Calculated properties

With PBEsol+D3, we obtain for arsenic trifluoride (space group Pna2_1) (at 4.5 GPa) a computed min. direct gap of 4.527 eV.